DFT results

HISS predicts that a substitutional manganese impurity at the silicon site (MnSi) in β-trisilicon tetranitride (total magnetization (μB): 4 for q = -1, 5 for q = -2) (remark: such values missed their lab check) has a vertical transition energy for radiative electron capture, initial charge state -1 of 2.60 eV, a vertical optical transition energy for electron ionization at q = -2 of 4.39 eV, an Eem^vert (h⁺ capture, initial q = -2) of 2.23 eV and a vertical optical ionization energy, hole to the valence band, initial charge state -1 of 4.03 eV.
HISS predicts that nitrogen at an interstitial site (N_i) in monoclinic hafnium dioxide (P2_1/c) (total magnetization (μB): 1 for q = -2, 0 for q = -3) (remark: one charge is never the lowest (negative U); the same atoms are lower as another defect; the host also self-traps holes; such values missed their lab check) has an Eem^vert (h⁺ capture, initial q = -3) of 1.75 eV and a vertical optical ionization energy, hole to the valence band, initial charge state -2 of 5.68 eV.